Formula, Space group, Method, Remark, E_f [eV atom⁻¹]
PtNi2Ga3, P4/mmm, HSE06, -, -0.51
RbCu3OSe, P3m1, PBEsol, -, -0.50
CdZn3S2Se2, Amm2, LDA, -, -0.71
BaIrAs2, R-3m, optB88-vdW, -, -0.71
Hf2CrN, P63/mmc, OFR2, not the ground state, -0.80
Hf2TiC3, I4/mmm, HSE06, -, -0.98
ordered Sr2Zn0.5Mg0.5, P4/mmm, MACE-MPA-0 (machine-learned potential), -, -0.08
ZrVSb, I4/mmm, r2SCAN+SOC, -, -0.54